Calculated properties

| compound | symmetry | case | theory | remark | result |
|---|---|---|---|---|---|
| surface reaction SiHCl₃* → SiCl₃* + H* over PtSi(011), Si-terminated, axes b < a < c, with a preadsorbed F density of 5.1 per nm² | - | 1.58 nm² of surface per periodic cell | harmonic transition-state theory on RPBE//rev-vdW-DF2 | may be too fast, as any rise to the separated fragments isn't counted | common logarithm of the reaction probability per surface collision from the gas phase at 300 °C, layer blocking not included -18.4 |
| α-cristobalite SiO2(101) with 4.9 single silanols per nm² | - | reaction Zr-O-H* + Ti(OMe)4 → Zr-O-Ti(OMe)3* + MeOH (next cycle's ligand exchange; following O-H* + ZrCl4 → O-ZrCl3* + HCl and then O-ZrCl3* + H2O → O-ZrCl2(OH)* + HCl and then O-ZrCl2(OH)* + H2O → O-ZrCl(OH)2* + HCl and then O-ZrCl(OH)2* + H2O → O-Zr(OH)3* + HCl; the grafted Zr is bonded to one O and one OH of the surface), 1.63 nm² cell | HSE06-D3(BJ)//r2SCAN+rVV10 | not checked against measurements | reactant adsorption energy (negative if bound) -1.97 eV; reaction energy from separated reactants to separated products -0.84 eV; ΔE from infinitely separated reactants to infinitely separated products for the best of the sites tested -0.90 eV; reaction energy ΔE from non-interacting reactants to adsorbed products, desorption not included -1.97 eV; ΔE for desorption of the volatile product 1.14 eV |
| reaction AlH₃(N(CH₃)₃)* → AlH₂(N(CH₃)₃)* + H* on Rh(111) precovered with 6.0 Cl per nm² | - | 1.01 nm² of surface per periodic cell | optB88-vdW//rev-vdW-DF2 | the same calculation in rev-vdW-DF2 missed its lab check on clean surfaces' barriers; an adsorbed state may be short-lived; it may split as it lands; the saddle has no imaginary mode on a rigid slab; the saddle is mainly another motion than the bond's breaking | barrier height from the adsorbed reactant to the transition state 0.06 eV |
| threefold-coordinated In atom (two As neighbors, one O neighbor, one dangling bond) near the Al₂O₃/In-terminated InAs(001) interface | - | 0.7 Å into the InAs from interface 2, the lower cation-terminated (001) face of InAs against Al2O3, total charge 0, reaction: among the atoms of In• + HF, a step that breaks In-As and F-H and forms In-O, In-H and Al-F | r2SCAN | one path at one site in one model; a more direct path may be much lower; not checked against measurements | activation energy of the forward reaction 0.07 eV |
| a single Ag adatom on monolayer MoS2 under 3% of biaxial tension | - | - | transition-state theory on PBEsol with r2SCAN+rVV10's prefactor | the same calculation in r2SCAN+rVV10 missed its lab check on barriers; only a scale, as the barrier is under 3 kT | hopping rate per path in the easiest direction at 100 °C 1.2e+11 s⁻¹; hopping rate per path in the easiest direction at 250 °C 2.4e+11 s⁻¹; hopping rate per path in the easiest direction at 400 °C 3.5e+11 s⁻¹ |
| Al on Si's site with added H near the interface of nitrided SiO2 on the polar faces of 4H-SiC | - | 0.5 Å into 4H-SiC from interface 1, Si face (0001) of 4H-SiC against nitrided SiO₂ | TASK | one site in one model; shallow levels aren't counted; its depth differs with its charge | favored charge state with the Fermi energy at the 4H-SiC VBM 0.00 e; q(EF = EC), 4H-SiC -2 e |
| thermal ALD of Mo on Mo(111) using CpMo(CO)2(η3-C3H5) followed by H₂O | - | doses: 10 Pa for 2 s then 100 Pa for 10 s, with 5 s purges | a mean-field microkinetic model on rev-vdW-DF2 (worse than guessing on published processes) | this model missed its lab check; the precursor already loosens a ligand as it lands; the model has no sink for the precursor's carbon, so any that stays limits growth; saturation is unsure, as dense layers rebuild the surface; no growth of Mo, with solid C favoured; that may be false, as this functional puts deposition too far uphill | net GPC (Mo, 100 °C) 0.00 atoms/nm² |
| perovskite BaTiO3 with 2 Bi for Ba and 2 Sc for Ti in 8 formula units | - | one quasi-random cell, stress-free, space group Cm, pseudocubic axes a ≤ b ≤ c | PBEsol | not checked against measurements; the cell is polar, so this may be a frozen ferroelectric's response; includes local shifts around the defects | ionic polarisation using formal charges 40.6 μC cm⁻² |
| heavily carbon-doped BP (F-43m, 2.7×10²¹ dopant atoms/cm³ on 6.25% of the boron sites) | - | neutral dopants on a regular lattice, r2SCAN cell of the dopant-free crystal, SOC off | HSE06 on r2SCAN geometries | this method missed its lab check | calculated shift in band-gap energy when the undoped host is given as many electrons, balanced by a uniform positive background charge -0.070 eV; electron optical mass in the jellium-doped pure host at equal carrier density 0.426 m0; bare plasma frequency ωp of the dopant-free host with equally many electrons in jellium 2.95 eV |
| free-standing (001) slab of polar orthorhombic (Pca21) ZrO₂ with 6 cation layers | - | P ∥ c, 1×2 supercell of area 53 Å², 2 OH⁻/H⁺ adsorbate pairs on the +/− polar faces, 2 In on Zr sites plus 1 V_O, dopants in the first cation layer at the + face | PBEsol on r2SCAN+rVV10 geometries | not checked against measurements; includes a lasting rearrangement of the host; sensitive to the arrangement of H | doping-induced change in the vacuum level difference (positive polar surface minus negative polar surface) 0.69 eV |
| gas-phase protolysis NbCp(CO)4 + HCl → NbCl(CO)4 + CpH | - | - | ωB97X-D3(BJ) | - | reaction entropy change ΔS at 298 K and a pressure of 1 bar 28.7 J/(mol K); change in zero-point energy on reaction 6.7 kJ/mol |
| cubic platinum | Fm3̄m | He bound to a monovacancy, He in 12-fold Pt coordination | r2SCAN | run without spin, though r2SCAN would give the crystal moments | shortest He-Pt interatomic distance 2.75 Å; off-center displacement of He from the vacancy at the nearest ideal Pt site 0.00 Å |
| bare α-Al2O3(0001) | - | band of the antisymmetric C-H stretch of CH3 bonded to Si (5 modes per cell) at the reacting site after the step SiMe3Cl → SiMe3* + Cl*, 1.4 nm² cell | PBEsol | such values missed their lab check in r2SCAN+rVV10; other bonds also changed, which the equation doesn't show; the product may have lower forms | intensity-weighted band centre (harmonic) 3039 cm-1 |
| polar orthorhombic (Pca21) Hf0.25Zr0.75O2 with Ga on 12.5% of the cation sites and compensating vacancies on 3.12% of the O sites | - | stress-free, one quasi-random Zr21Hf7Ga4O62 cell | r2SCAN+rVV10 | the polar phase is strongly distorted | effective coordination number of O 3.2; mean bond distance of O to its bonded neighbours 2.104 Å |
| amorphous indium gallium zinc oxide with an atomic ratio of In:Ga:Zn = 1:3:6 | - | O atom (neighbours Zn at 1.85 Å (which has 3 O), Zn at 2.03 Å (4 O), Zn at 2.07 Å (4 O), In at 2.18 Å (5 O)), undefected host, quenched structure no. 8, broadening width 1 eV, energies corrected to reproduce the experimental peak in ZnO | LAK with a full core hole on r2SCAN geometries | not checked against measurements; a learned potential made the glass | O K-edge XANES peak height (absolute cross section, peak 1 of 4) 0.75 Mb; O K-edge absorption cross section at the 2nd of 4 peaks 0.88 Mb; O K-edge XAS peak height (absolute cross section, 3rd of 4 peaks) 0.78 Mb; O K-edge XAS intensity at the top of peak 4 of 4 (as a cross section) 0.41 Mb |
| reaction AlH3(N(CH3)3)* → AlH2(N(CH3)3)* + H* on Al/Ir-terminated IrAl(110) precovered with 6.8 Cl per nm² | - | 1.02 nm² of surface per periodic cell | optB88-vdW//rev-vdW-DF2 | the same calculation in rev-vdW-DF2 missed its lab check on clean surfaces' barriers; the saddle has no imaginary mode on a rigid slab | ΔΔE_TS (covered − clean, each vs. gas phase) 0.17 eV |
| low-density amorphous InGaZnO₄ (4.75 g/cm³) | - | O atom (bonded to 2 In and 1 Ga; 2.32 Å from the defect) at interstitial H (charge +1; as a hydroxyl; nearest metals Ga at 2.4 Å, Zn at 2.6 Å, In at 2.7 Å, Ga at 3.2 Å and Zn at 3.3 Å) | r2SCAN | such values missed their lab check; a learned potential made the glass; includes a lasting rearrangement of the glass | ¹⁷O quadrupole coupling C_Q (eQV_zz/h) 4.11 MHz; electric-field-gradient (EFG) asymmetry η 0.86 |
| bare hex-La₂O₃(0001) | - | etch step *OH + *OH → *O + H2O(g) (H2O forming from OH and a neighbouring OH; once the site has reacted with 2 HBr), computational cell spanning 1.20 nm² in the surface plane | RPBE//r2SCAN+rVV10 | not checked against measurements; the initial surface may have a lower form | activation energy Ea 1.22 eV |
| (110) CuCl surface | - | reaction Cu(CH3CN)* + Cl* → Cu vacancy + CuCl(CH3CN)(g) at a top Cu atom (originally bonded to 3 Cl), simulation cell with a 1.60 nm² cross-section parallel to the surface | ωB97M-V//r2SCAN+rVV10 | not checked against measurements; the whole slab distorted, so it may not be the real surface | ΔE_des of the etch product 1.83 eV |
| a shorted capacitor of polar (Pca21) ZrO2 (001) between Mo(110) electrodes | - | 8 cation planes thick, bcc Mo strained to fit the film, abrupt single-domain model, polarization counted from cubic fluorite, with 1 O removed for each outermost cation at its top interface, polarized away from the top interface | RPBE on r2SCAN+rVV10 geometries | not checked against measurements | out-of-plane internal field E_int in the film (positive if parallel to the polarization) 1.1 MV/cm |
| zircon-type ZrSiO₄ | - | P_Si–La_Zr complex, charge 0, atom: P with 4 O at 1.53 to 1.55 Å, part of the defect | PBEsol ΔSCF on r2SCAN geometries | such values missed their lab check, which had only other elements | P 2p BE shift referenced to the phosphorus-on-silicon defect with charge +1 -0.43 eV |
| rhombohedral Sb2Te3 | R-3m | Nb on Sb's site, with the pure elements as reservoirs | rev-vdW-DF2 with HSE06 band edges | an unsure finite-size correction; not checked against measurements | midgap formation energy 0.25 eV; most stable charge state with the Fermi level at midgap 2 e |
| Cl-passivated Si₀.₅Ge₀.₅(100)-2×1 (1 Cl/dimer atom) at an added O coverage of 13.1 atoms nm⁻² | - | removal of one surface atom as GeCl2(g), simulation cell with a 1.23 nm² cross-section parallel to the surface | rev-vdW-DF2//r2SCAN+rVV10 | not checked against measurements; a rebuilt layer, which a real surface needn't reach; an upper bound; one random arrangement of the alloy | E_removal (easiest site found, any ligands from the surface) 1.45 eV |
| amorphous In-Zn-O with In:Zn = 1:5 | - | O atom (bonded to 2 In and 1 Zn; to 2 In and 2 Zn without the defect; 2.76 Å from the defect) at an O vacancy holding one H (charge -1; as H on metal; the missing O was bonded to 2 In and 1 Zn; nearest metals In at 1.7 Å, Zn at 1.8 Å, In at 2.6 Å, Zn at 2.8 Å and In at 3.0 Å) | r2SCAN | such values missed their lab check; a learned potential made the glass; it may ionize in a larger cell; metals trap two of the electrons, and in HSE06 such forms are almost never as stable as charge +1; the sign means little, as η is near 1 | ¹⁷O quadrupole coupling C_Q (eQV_zz/h) 2.28 MHz; electric-field-gradient (EFG) asymmetry η 0.95 |